Q: What does r2SCAN+U+rVV10 give for MoO(PO4) (P4/n)?
A: The modulus of elasticity in shear is 56 GPa and the Young's modulus is 131 GPa.

Q: What does r2SCAN+rVV10 give for CsHg4Ga5Se12 (P1)?
A: The E_f is -0.64 eV atom⁻¹.

Q: What does PET-MAD, on structures that it relaxed and DFT didn't give for the (101) surface of schiavinatoite (NbBO4) (remark: on (101), C next to Nb, H to Nb and O)?
A: The energy barrier for dissociating gaseous CH4 on the surface from a machine learning force field (MLFF), with structures optimised by the same model is 1.39 eV, the dissociation barrier of adsorbed CH4 (MLIP, on MLIP-relaxed structures) is 1.60 eV and the transition-state energy for CH4 dissociation (MLIP energies and geometries) is 1.39 eV.

In experiments on NiPdAs (majakite), the density is 10.42 g/cm³ (X-ray density).
Q: What does DFT-r2SCAN give for NiPdAs (P-62m)?
A: The mass per unit volume is 9.64 g/cm³, the signed distance to the hull of all other phases (positive above) is 27 meV/atom, the cohesion energy is 4.18 eV atom⁻¹ and the total DOS at the Fermi energy is 0.62 per eV per atom.